Simulation summary

Compound, Symmetry, Case, Method, Specific surface energy [J/m^2]
(100)-oriented Bi1 O2 Y2 surface, I4/mmm, film 3.9 angstroms in thickness, GGA-PBE, 0.8